First-principles data

Mg2LaZn2Sn2 [R-3m, No. 166], (11-20) surface, 9.4 Å thick layer
functional: HSE06
DOS within ~0.2 eV of EF: 0.316 states/eV per atom